Simulation summary

[HSE06 hybrid DFT] hexagonal Ti3Co2Ga3 in P-62m: density of states N(E) averaged over approximately EF ± 0.2 eV = 0.227 states/eV per atom
[r2SCAN meta-GGA] tetragonal Ta5Nb4Ru in P4/mmm, (110) face, 9.1 Å film: density of states N(E) averaged over approximately EF ± 0.2 eV = 1.030 states/eV per atom
[DFT-LDA] tetragonal Ta4NbC4 in I4/m, (001) face, 4.4 Å film: density of states N(E) averaged over approximately EF ± 0.2 eV = 0.502 states/eV per atom
[HSE06 hybrid DFT] Ni3AuInBi in P3m1, (11-20) surface, 8.8 Å film: density of states N(E) averaged over approximately EF ± 0.2 eV = 0.418 states/eV per atom
[r2SCAN meta-GGA] monoclinic Sn2Si5C in Cm, (010) face, 5.8 Å film: density of states N(E) averaged over approximately EF ± 0.2 eV = 0.231 states/eV per atom
[HSE06 hybrid DFT] tetragonal Rh2Pt3 in I4/mmm, (110) face, 3.9 Å film (remark: doubtful): density of states N(E) averaged over approximately EF ± 0.2 eV = 0.866 states/eV per atom
[DFT-LDA] rhombohedral YSc2N in R-3m, (11-20) face, 9.7 Å film: density of states N(E) averaged over approximately EF ± 0.2 eV = 1.069 states/eV per atom
[HSE06 hybrid DFT] orthorhombic Sc3Mn2PdGe3 in Amm2 (remark: not the ground state): density of states N(E) averaged over approximately EF ± 0.2 eV = 0.240 states/eV per atom, DOS spin polarization near EF = 26.13 %, maximum spin magnetic moment on a single atom = 3.881 μB
[r2SCAN+SOC] YZr4Ru5 in P4/mmm, (110) surface, 6.9 Å film: density of states N(E) averaged over approximately EF ± 0.2 eV = 0.946 states/eV per atom
[MVS] VPd3 in P63/mmc, (0001) surface, 8.8 Å film: density of states N(E) averaged over approximately EF ± 0.2 eV = 1.007 states/eV per atom, DOS spin polarization near EF = 55.96 %, maximum spin magnetic moment on a single atom = 2.023 μB
[r2SCAN meta-GGA] Ti6RuFe, (100) film, about 11 Å thick ({110} on the underlying tetragonal axes), with Mn for the outermost Fe: density of states N(E) averaged over approximately EF ± 0.2 eV = 1.105 states/eV per atom
[DFT (PBEsol)] orthorhombic LaRhSn2 in Cmcm, (100) face, 4.5 Å film: density of states N(E) averaged over approximately EF ± 0.2 eV = 0.661 states/eV per atom